DFT results

Q: What does PBEsol give for ordered PdAl0.5Ga0.5 (space group P4/mmm, #123) (remark: doubtful)?
A: The mixing energy relative to PdAl and PdGa in the Pm-3m structure is 6.109 meV/atom.